Computed values

| Formula | Case | Functional | Remark | Energy cost of removal at the easiest site found, with any ligands abstracted from the surface [eV] |
|---|---|---|---|---|
| m-ZrO2(-111), clean before modification, with 5.3 O nm⁻² converted to 2 F each | removal of one surface atom as ZrF4(g), 1.33 nm² slab cell | r2SCAN+rVV10 | not checked against measurements; an upper bound | 4.70 |